Calculated properties

Task: estimate the scalar-relativistic LDA result for an isolated pair of neutral Ba and Pt atoms (lowest electronic state found, head-on collision, by centre-of-mass energy) (remark: not checked against measurements).
Answer: r_min(E = 300 eV) 1.021 angstrom, r_min(E = 1000 eV) 0.773 angstrom and r_min(E = 3000 eV) 0.570 angstrom

Q: What does DFT-LDA give for Ce-doped tetragonal ZrO2 (P42/nmc) with 6.25% of the cation sites substituted (clamped to the polar phase's (111) plane at +2% biaxial strain, in its own lowest orientation, one quasi-random Zr30Ce2O64 cell) (remark: the same calculation in r2SCAN+rVV10 missed its lab check; linear only in small fields)?
A: The orientationally averaged static dielectric constant, clamped cell is 52.0, the clamped static out-of-plane κ for a fourfold axis about 55° to the film normal is 30.6, the smallest principal static relative permittivity, strain-clamped is 20.5, the middle eigenvalue of the static dielectric tensor at fixed strain is 40.3 and the ε_max^S (static, largest principal value) is 95.3.